DFT results

Pb6Se5Te in Pmmm, neutral Te-on-Se antisite (site 3 of 3), 24-atom cell, from the pure elements by r2SCAN meta-GGA → defect formation enthalpy ΔH_f 0.4 eV
cubic hafnium(IV) nitride, neutral N self-interstitial, 28-atom simulation cell by optB88-vdW → total magnetization of the cell 0.998 Bohr magnetons, maximum local spin moment 0.239 Bohr magnetons
V3Mo3Si2 in R32, (10-10) surface, 3.9 Å film by HSE06 hybrid DFT (remark: doubtful: it includes the strain energy of another functional's geometry) → surface energy γ 2.9 J m⁻²
tetragonal palladium sulfide by r2SCAN meta-GGA → D_calc 6.618 g/cm^3, average nearest-neighbor distance 2.335 Å, lattice constant a 6.472 Å, lattice constant c 6.636 Å, mean nearest-neighbour (NN) distance of sulfur for a coordination number of 4 2.348 Å [experiment: density = 6.7 g/cm³ (tetragonal, 298 K), a = 6.43, c = 6.63 Å (tetragonal)]
Ni2La3Si3 in Cmcm by N12 (remark: doubtful: it includes the strain energy of another functional's geometry) → ΔE_f -0.8 eV/atom
Hg4MgSTe4 in I-4m2 by PET-OMAD-S (machine-learned potential) → frequency of the lowest Γ-point optical mode (negative values denote imaginary frequencies) 10.43 cm^-1
CuRh3Ti2 in P-3m1, (10-10) face, 3.7 Å thick by r2SCAN+SOC → electronic density of states near the Fermi level (within about 0.2 eV) 0.886 states/eV per atom
Fe9Co2Pt in P4/mmm by r2SCAN meta-GGA → lattice constant a 4.083 Å, lattice constant c 8.638 Å
TaHf2Te6 in C2/m by rev-vdW-DF2 → electronic density of states near the Fermi level (within about 0.2 eV) 0.459 states/eV per atom
PbS in P63/mmc, (11-20) surface, 12.2 Å film by DFT-LDA → surface energy γ 0.5 J m⁻²
Sr2CaPd4Sb3 in P-4m2, neutral Pd vacancy (site 2 of 3), 30-atom cell by r2SCAN+SOC → electronic density of states near the Fermi level (within about 0.4 eV) 0.428 states/eV per atom
ScLa4 in I4/mmm, (1 0 1) face, 7.2 Å thick by HSE06 hybrid DFT (remark: doubtful: it includes the strain energy of another functional's geometry) → surface energy γ 0.9 J m⁻²
In2AsSb in C2/m, (1 0 0) face, 13.5 Å thick by DFT (PBEsol) → work function 4.2 eV
sodium peroxide in P6_3/mmc, (11-20) face, 9.2 Å thick by HISS (remark: doubtful: it includes the strain energy of another functional's geometry) → surface energy γ 0.8 J m⁻²
La2Se2HF in P-6m2, neutral La vacancy (next to 3 F), 24-atom cell by M06-SX → calculated E_gap (HOMO-LUMO) 0.000 eV
AgAu9Mg2 in P4/mmm, Cd-for-Mg substitution, substituted fraction x = 1/4 by rev-vdW-DF2 (remark: doubtful: it includes the strain energy of another functional's geometry) → substitution energy 1.1 eV